CdHgZn3Te5 in Cc
functional: GGA-PBEsol
mean electron mass: 0.05 electron masses